First-principles data

Task: estimate the LDA result for a neutral Te vacancy (site 2 of 3) in W2Mo2S5Te3 (space group Pm) (24-atom cell, from the pure elements) (remark: doubtful: it includes the strain energy of another functional's geometry).
Answer: E_f 2.84 eV

Task: estimate the LDA result for a neutral niobium vacancy in Nb-Rh-Co compound Nb2RhCo (space group P4/mmm) (32 atoms per supercell, pure elements as reference) (remark: doubtful: it includes the strain energy of another functional's geometry).
Answer: E_f 2.63 eV

Q: What does BEEF-vdW give for a neutral iodine vacancy (next to 1 Zr) in copper zirconium iodide CuZrI6 (space group C2) (32 atoms per supercell, pure elements as reference) (remark: doubtful: it includes the strain energy of another functional's geometry)?
A: The E_f is 0.52 eV.

Task: estimate the r²SCAN+D3(BJ) result for a neutral sulfur vacancy (site 1 of 5) in Hf4S5Te3 (space group Pm) (24 atoms per supercell, pure elements as reference).
Answer: E_f 4.64 eV

Q: What does PBEsol give for a neutral gold vacancy (next to 9 Au and 3 In) in Au-Ag-In compound Au2Ag2In (space group R3m) (35 atoms per supercell, pure elements as reference)?
A: The E_f is 0.44 eV.

Task: estimate the r²SCAN result for a neutral germanium vacancy (site 1 of 4) in rhodium nickel germanide RhNi3Ge4 (space group Pm) (32 atoms per supercell, pure elements as reference).
Answer: E_f 2.34 eV

Q: What does HSE06 give for a neutral molybdenum antisite on the vanadium site in Ta-V-Mo compound Ta2V3Mo (space group R-3m) (24 atoms per supercell, pure elements as reference) (remark: doubtful: it includes the strain energy of another functional's geometry)?
A: The E_f is 0.07 eV.

Q: What does PET-OMat-S (machine-learned potential) give for a neutral Au-on-Rh antisite in YRhAu2 (space group I4/mmm) (36-atom cell, from the pure elements)?
A: The E_f is -0.32 eV.

Q: What does WC give for the neutral hydrogen interstitial in Ga-Al-Bi compound GaAlBi2 (space group R3m) (28 atoms per supercell, pure elements as reference) (remark: doubtful: it includes the strain energy of another functional's geometry)?
A: The E_f is 0.99 eV.

Task: estimate the PBEsol result for a neutral Al interstitial in YPdAl (space group Pnma) (24-atom cell, from the pure elements).
Answer: E_f 2.05 eV

Q: What does r²SCAN+D4 give for a neutral Ba vacancy in BaZnCl4 (space group Pbcn) (24-atom cell, from the pure elements) (remark: doubtful: it includes the strain energy of another functional's geometry)?
A: The E_f is 11.30 eV.

Task: estimate the GAM result for a neutral magnesium vacancy (site 1 of 2) in Mg-Ag-In compound Mg3AgIn12 (space group P4/mmm) (32 atoms per supercell, pure elements as reference) (remark: doubtful: it includes the strain energy of another functional's geometry).
Answer: E_f 0.67 eV

Q: What does rMS-RPBEl give for a neutral copper vacancy in zirconium rhodium copper silicide ZrRhCuSi2 (space group I-4m2) (25 atoms per supercell, pure elements as reference) (remark: doubtful: it includes the strain energy of another functional's geometry)?
A: The E_f is 0.85 eV.

Q: What does HSE06 give for a neutral zirconium antisite on the tungsten site in hafnium zirconium tungsten carbide HfZrW2C4 (space group C2/m) (32 atoms per supercell, pure elements as reference) (remark: doubtful: it includes the strain energy of another functional's geometry)?
A: The E_f is -2.03 eV.

Q: What does SG4 give for a neutral tantalum antisite on the tin site in Ta-Co-Sn compound Ta6CoSn2 (space group P31m) (27 atoms per supercell, pure elements as reference) (remark: doubtful: it includes the strain energy of another functional's geometry)?
A: The E_f is 1.49 eV.

Q: What does PET-MAD-S 1.6 (machine-learned potential) give for a neutral Ta vacancy (site 3 of 3) in Ta5Cr (space group Cmmm) (24-atom cell, Ta-rich)?
A: The E_f is 2.66 eV.